Formula  Space group  System  Functional  Remark  ²⁷Al isotropic hyperfine coupling constant [MHz]  ²⁷Al anisotropic hyperfine constant b (A∥ = a + 2b) [MHz]
wurtzite AlN  P63mc  Mg on Al's site next to Mg on Al's site, charge -1, spin 1/2, about Cs symmetry, nucleus: Al with 4 N at 1.85 to 1.90 Å, 2.95 Å from the atom with the most spin  HSE06  the isotropic part lacks core polarization  3.29  0.38